HSE06 predicts that a neutral V_Ti center (site 3 of 3) in SrTi₂O₅ (strontium titanium oxide) [#5] (periodic cell with 48 atoms) has an average outward displacement of the defect's nearest neighbors of 0.286 Å and a maximum displacement of a host atom from its unrelaxed position of 0.548 Å.

r2SCAN predicts that a neutral V_Sc center in Sc₆In₂N (scandium indium nitride) [#225] (periodic cell with 36 atoms) has an average outward displacement of the defect's nearest neighbors of 0.127 Å and a maximum displacement of a host atom from its unrelaxed position of 0.127 Å.

r2SCAN gives a neutral V_Y center (next to 4 Bi and 2 Se) in Y₅Bi₄Se (yttrium bismuth selenide) [#87] (periodic cell with 30 atoms) an average outward displacement of the defect's nearest neighbors of 0.011 Å and a maximum displacement of a host atom from its unrelaxed position of 0.236 Å.

r2SCAN predicts that a neutral Zn_Mg center (site 1 of 2) in Zn₄Mg₂SeTe₅ [#156] (periodic cell with 36 atoms) has an average outward displacement of the defect's nearest neighbors of -0.106 Å and a maximum displacement of a host atom from its unrelaxed position of 0.172 Å.

r2SCAN predicts that a neutral Au vacancy (next to 2 Au and 6 Sn) in Au2InSn3 [P-6m2] (36-atom cell) has an average outward displacement of the defect's nearest neighbors of -0.092 Å and a maximum displacement of a host atom from its unrelaxed position of 0.564 Å.

r2SCAN predicts that a neutral Sc_Y center in ScYCSe [#160] (periodic cell with 64 atoms) has an average outward displacement of the defect's nearest neighbors of -0.072 Å and a maximum displacement of a host atom from its unrelaxed position of 0.077 Å.

r2SCAN gives a neutral Ir-on-Ni antisite (5-fold site) in La2Ni3IrGe4 [P4mm] (30-atom cell) an average outward displacement of the defect's nearest neighbors of 0.080 Å and a maximum displacement of a host atom from its unrelaxed position of 0.092 Å.

r2SCAN gives a neutral V_In center in intermetallic Pd₈In₂Bi [#123] (periodic cell with 33 atoms) an average outward displacement of the defect's nearest neighbors of -0.033 Å and a maximum displacement of a host atom from its unrelaxed position of 0.071 Å.

r2SCAN predicts that a neutral V_Ti center (next to 4 Mo, 4 Pt and 6 Ti) in intermetallic Ti₃Mo₂Pt [#123] (periodic cell with 24 atoms) has an average outward displacement of the defect's nearest neighbors of -0.033 Å and a maximum displacement of a host atom from its unrelaxed position of 0.106 Å.

r2SCAN gives a neutral In vacancy (12-fold site) in Pd5In6 [C2/m] (33-atom cell) an average outward displacement of the defect's nearest neighbors of -0.030 Å and a maximum displacement of a host atom from its unrelaxed position of 0.262 Å.

r2SCAN predicts that a neutral V_Na center in NaMg₂AlS₄ (sodium magnesium aluminum sulfide) [#121] (periodic cell with 64 atoms) has an average outward displacement of the defect's nearest neighbors of -0.086 Å and a maximum displacement of a host atom from its unrelaxed position of 0.105 Å.

r2SCAN predicts that a neutral V_Nb center (site 1 of 5) in intermetallic Nb₁₂MoAl₃ [#47] (periodic cell with 32 atoms) has an average outward displacement of the defect's nearest neighbors of -0.023 Å and a maximum displacement of a host atom from its unrelaxed position of 0.386 Å.

r2SCAN predicts that a neutral Vac_Ta center (site 4 of 4) in Ta₇VC₈ (tantalum vanadium carbide) [#2] (periodic cell with 32 atoms) has an average outward displacement of the defect's nearest neighbors of 0.034 Å and a maximum displacement of a host atom from its unrelaxed position of 0.179 Å.

r2SCAN predicts that a neutral V_Sr center in SrFeRhAs₂ (strontium iron rhodium arsenide) [#119] (periodic cell with 25 atoms) has an average outward displacement of the defect's nearest neighbors of -0.014 Å and a maximum displacement of a host atom from its unrelaxed position of 0.135 Å.

r2SCAN+rVV10 predicts that a neutral V_Ge center (site 2 of 2) in rhombohedral GST-427 (periodic cell with 52 atoms) has an average outward displacement of the defect's nearest neighbors of -0.010 Å and a maximum displacement of a host atom from its unrelaxed position of 0.364 Å.

r2SCAN gives a neutral Ti vacancy in TiWCoPt [Pmmm] (32-atom cell) an average outward displacement of the defect's nearest neighbors of -0.084 Å and a maximum displacement of a host atom from its unrelaxed position of 0.200 Å.

r2SCAN gives a neutral V_Ga center (5-fold site) in intermetallic Sc₃Cu₆Ga₅ [#12] (periodic cell with 28 atoms) an average outward displacement of the defect's nearest neighbors of -0.067 Å and a maximum displacement of a host atom from its unrelaxed position of 0.273 Å.

r2SCAN predicts that a neutral V_F center in PbCo₂F₆ (lead cobalt fluoride) [#162] (periodic cell with 27 atoms) has an average outward displacement of the defect's nearest neighbors of -0.296 Å and a maximum displacement of a host atom from its unrelaxed position of 0.474 Å.

r2SCAN predicts that a neutral Co_Sn center in intermetallic CoPt₉Sn₂ [#123] (periodic cell with 24 atoms) (remark: not the ground state) has an average outward displacement of the defect's nearest neighbors of -0.038 Å and a maximum displacement of a host atom from its unrelaxed position of 0.066 Å.

PBEsol predicts that a neutral V_Cu center (site 1 of 3) in Cu₅S₄ (copper sulfide) [#121] (periodic cell with 36 atoms) has an average outward displacement of the defect's nearest neighbors of -0.053 Å and a maximum displacement of a host atom from its unrelaxed position of 0.096 Å.

r2SCAN gives a neutral Ti_Pd center (site 2 of 4) in intermetallic YTi₂Pd₉ [#123] (periodic cell with 24 atoms) an average outward displacement of the defect's nearest neighbors of 0.011 Å and a maximum displacement of a host atom from its unrelaxed position of 0.088 Å.

r2SCAN gives a neutral Mo_Nb center in intermetallic NbMo₇ [#166] (periodic cell with 32 atoms) an average outward displacement of the defect's nearest neighbors of -0.021 Å and a maximum displacement of a host atom from its unrelaxed position of 0.024 Å.

r2SCAN predicts that a neutral V_Ni center in intermetallic MgRh₄NiIn₂ [#123] (periodic cell with 32 atoms) has an average outward displacement of the defect's nearest neighbors of 0.053 Å and a maximum displacement of a host atom from its unrelaxed position of 0.055 Å.

r2SCAN gives a neutral Ge vacancy (site 2 of 4) in Co3NiGe8 [C2] (36-atom cell) an average outward displacement of the defect's nearest neighbors of 0.001 Å and a maximum displacement of a host atom from its unrelaxed position of 0.382 Å.